{"formula": "triclinic potassium copper cobalt fluoride (K2Cu3CoF12)", "sg": "No. 2", "xc": "r2SCAN+U", "net moment [μB/atom]": 0.11}
{"formula": "monoclinic gadolinium iridium bromide (GdIrBr6)", "sg": "No. 5", "xc": "r2SCAN+rVV10", "net moment [μB/atom]": 0.88}
{"formula": "cubic lithium cobalt fluoride (Li6CoF8)", "sg": "No. 225", "xc": "r2SCAN+U", "net moment [μB/atom]": 0.00}
{"formula": "monoclinic Ni-Rh-Pt compound NiRh3Pt", "sg": "No. 12", "xc": "r2SCAN", "net moment [μB/atom]": 0.39}
{"formula": "Rb3ZnO3", "sg": "C2/m", "xc": "r2SCAN", "net moment [μB/atom]": 0.14}
{"formula": "cubic Ni-Rh-Pt-Zn compound NiRhPtZn", "sg": "No. 216", "xc": "r2SCAN", "net moment [μB/atom]": 0.48}
{"formula": "rhombohedral potassium plutonium tin sulfide (K3Pu3SnS8)", "sg": "No. 166", "xc": "r2SCAN+rVV10", "net moment [μB/atom]": 0.98}
{"formula": "tetragonal iron nickel zinc carbide (FeNi2ZnC)", "sg": "No. 123", "xc": "r2SCAN", "net moment [μB/atom]": 0.00}
{"formula": "Y5Sc4Pd4", "sg": "I4/m", "xc": "r2SCAN", "net moment [μB/atom]": 0.00}
{"formula": "orthorhombic LaCe2RhPd2Pb3", "sg": "No. 38", "xc": "r2SCAN", "net moment [μB/atom]": 0.00}
{"formula": "ScRu2B3", "sg": "Cmcm", "xc": "r2SCAN", "net moment [μB/atom]": 0.01}
{"formula": "orthorhombic Tl2MnCl3F", "sg": "No. 71", "xc": "r2SCAN+U+rVV10", "net moment [μB/atom]": 0.00}
{"formula": "Co8RhSe8", "sg": "Fm-3m", "xc": "r2SCAN", "net moment [μB/atom]": 0.00}
{"formula": "monoclinic silver neptunium sulfide (Ag5NpS5)", "sg": "No. 12", "xc": "r2SCAN", "net moment [μB/atom]": 0.00}
{"formula": "tetragonal Zr-Ti-Fe compound ZrTiFe2", "sg": "No. 123", "xc": "r2SCAN", "net moment [μB/atom]": 0.37}
{"formula": "cubic strontium copper chromium oxide (SrCu3Cr4O12)", "sg": "No. 204", "xc": "r2SCAN+U", "net moment [μB/atom]": 0.00}
{"formula": "orthorhombic Eu-Rh-Ga compound Eu2Rh3Ga9", "sg": "No. 63", "xc": "r2SCAN", "net moment [μB/atom]": 0.00}
{"formula": "monoclinic Y-Mg compound Y5Mg", "sg": "No. 8", "xc": "r2SCAN", "net moment [μB/atom]": 0.00}
{"formula": "CaCo(AsO4)F", "sg": "C2/c", "xc": "r2SCAN+U", "net moment [μB/atom]": 0.00}
{"formula": "trigonal manganese chromium telluride (Mn3CrTe4)", "sg": "No. 164", "xc": "r2SCAN", "net moment [μB/atom]": 0.12}
{"formula": "cubic V", "sg": "No. 227", "xc": "r2SCAN", "net moment [μB/atom]": 0.00}
{"formula": "triclinic Ti-Pd-Au compound Ti3Pd4Au2", "sg": "No. 2", "xc": "r2SCAN", "net moment [μB/atom]": 0.00}
{"formula": "trigonal thallium tin vanadium fluoride (Tl3SnV2F9)", "sg": "No. 164", "xc": "r2SCAN+U", "net moment [μB/atom]": 0.00}
{"formula": "monoclinic CrBrCl2", "sg": "No. 12", "xc": "r2SCAN+U+rVV10", "net moment [μB/atom]": 0.75}